Computed values

Formula	Symmetry	System	Functional	Remark	Result
Si3Ge (P-4m2) with Bi on 0.521% of the Si sites (1.9×10²⁰ cm⁻³)	-	ordered alloy, periodic array of neutral dopants, site beside 2 Si and 2 Ge, at the undoped r2SCAN lattice, site symmetry mm2, no spin-orbit coupling	r2SCAN	not checked against measurements; another form is close in energy, and other methods may prefer it	impurity scattering potential for electrons (rms matrix element times cell volume) at q = 0.40 Å⁻¹ and 0.20 eV from the conduction band edge 71 eV Å³
a-SiO2 with 4.1 F atoms/nm²	-	etch step (*O)2SiF2 + CF2(g) → (*O)SiF2-CF2-*O (CF2 inserting into the Si-O back bond; once the site has reacted with 1 HF), cleaving the 1.60 Å bond of one Si at the site, initially bound to F (1.56, 1.57 Å) and O (1.60, 1.60 Å), 1.45 nm² slab cell	HSE06-D3(BJ)//r2SCAN+rVV10	one edge is a state of the slab's back; one patch of a glass that a learned potential made; one site of one small amorphous model; the surface is metastable, as it has a lower form	theoretical thin-slab energy gap before the reaction step, taking surface states into account 7.67 eV; slab valence band maximum (VBM) including surface states, relative to vacuum, before reaction -9.83 eV; vacuum-aligned LUMO level of the starting slab -2.16 eV; theoretical Eg of the thin slab at the TS, surface states included 7.13 eV; theoretical electronic gap of the thin slab model with surface-bound products, counting surface states 7.73 eV
OsAl	Pm-3m, cubic	tungsten atom occupying an aluminum lattice site (WAl), Δμi ≤ 0 and vacancy E_f ≥ 0 as the only bounds on the rich limits, no limits from other compounds	r2SCAN	not checked against measurements	solution energy of W under Os-rich conditions, relative to bulk W -0.81 eV; solution energy of W under Al-rich conditions, relative to bulk W 0.07 eV
clean Si(001)-(2×1) apart from the reaction site	-	reaction SiHCl2* → SiHCl* + Cl* (decomposition of an adsorbed fragment; the group's Cl moves to a surface Si atom that is bonded to its site, and its Si atom bonds to a surface Si atom that is bonded to its site) at neighbouring atoms of two dimers in one row (Si-SiHCl2 and Si-H), cell cross-section 2.36 nm² parallel to the surface	r2SCAN+rVV10	the reference surface isn't in its lowest form; the reference surface relaxed to a lower form	Cl-Si bond length of the newly formed bond in the product 2.09 Å; interatomic distance of the newly created Si-Si bond in the reaction product 2.35 Å
BN	F-43m	interstitial H next to interstitial H, charge +1, spin 1/2, about C3v symmetry, nucleus: N with 1 H at 0.98 Å and 3 B at 1.54 Å, 3.71 Å from the atom with the most spin	DD-PBE0 on HSE06 geometries	this charge is never the stable one	isotropic part of the nitrogen-14 hyperfine tensor 5.70 MHz; ¹⁴N anisotropic hyperfine constant b (A∥ = a + 2b) 1.37 MHz; CQ(¹⁴N) 1.52 MHz; spin density integrated over the atom's Voronoi cell 0.018 electrons
gaseous LaCl2(NCO)	-	name: dichloro(isocyanato)lanthanum	binary-encounter-Bethe (BEB) theory on G0W0 levels//ωB97X-D3(BJ)	not checked against measurements	total ionisation cross section σ_ion for 100 eV electrons 16.4 Å²; total ionisation cross section σ_ion for 200 eV electrons 13.0 Å²; total ionisation cross section σ_ion for 500 eV electrons 7.60 Å²; total ionisation cross section σ_ion for 1000 eV electrons 4.60 Å²
loss of one H atom from adsorbed Hf(CH3) to the Hf/N-terminated HfN(100) surface, leaving Hf(CH2)* and H*	-	-	rev-vdW-DF2	this method missed its lab check; the barrier may be too low, as DFT didn't follow the whole path	ETS − EIS, with the adsorbed reactant as initial state 0.56 eV
Ta(110) with 3.3 Cl/nm² on the terrace	-	etch step *TaOCl2 + *Cl → TaOCl3(g) (the Ta is an adatom, and takes Cl from the terrace), simulation cell with a 1.23 nm² cross-section parallel to the surface	r2SCAN+rVV10	not checked against measurements	Ea 0.91 eV; Ea,rev (from an intermediate) 0.29 eV; overall barrier including desorption (largest rise from any state to a later one) 5.08 eV
substitutional nitrogen (N_O) near the interface in an amorphous Al2O3-on-InGaZnO4 stack, both layers amorphous	-	2.7 Å into the amorphous InGaZnO4 from interface 2, at a site bonded to 1 Ga + 2 In + 1 Zn, Fermi level at the VBM of amorphous InGaZnO4, against N2 molecules and O2 molecules	HISS	one site in one model; includes a wider rearrangement of the stack; not checked against measurements	defect formation energy E_f for q = +2 -1.30 eV; defect formation energy E_f for q = +1 1.39 eV; defect formation energy E_f for q = -1 6.63 eV
interstitially incorporated Mo in amorphous Na2Si2O5	-	net charge +3, mean of per-cell minimum-energy sites	r2SCAN	this method missed its lab check; a learned potential made the glass	NN distance around Mo 2.05 Å
amorphous In-Zn oxide (In:Zn = 1:5)	-	O atom (neighbours Zn at 1.96 Å (which has 4 O), Zn at 1.98 Å (4 O), Zn at 2.06 Å (5 O), In at 2.23 Å (6 O)), defect-free, quenched sample 3	HSE06 ΔSCF on r2SCAN geometries	not checked against measurements; a learned potential made the glass	ΔEB(O 1s) with respect to the pristine-film O average -0.24 eV
amorphous InGaZnO4 (a-InGaZnO4)	-	In atom (neighbours O at 2.05, 2.12, 2.23 and 2.29 Å; nearest metal Zn at 3.17 Å; 3.93 Å from the defect) at an O vacancy holding one H (charge 0; as H on metal; the missing O was bonded to 3 In; nearest metals In at 2.0 Å, In at 2.2 Å, In at 2.3 Å, Zn at 3.1 Å and In at 3.1 Å)	r2SCAN	not checked against measurements; a learned potential made the glass; the structure isn't a minimum in HSE06; it may ionize in a larger cell; this method's Ga and In couplings were 30 to 70% too small in two measured radicals; the isotropic part lacks core polarization; this form is never the stable one in HSE06	a_iso(¹¹⁵In) 836 MHz; principal ¹¹⁵In hyperfine coupling constant of least magnitude 808 MHz; A_mid(¹¹⁵In) (hyperfine principal value of intermediate magnitude) 813 MHz; ¹¹⁵In A-tensor principal value (largest by absolute value) 886 MHz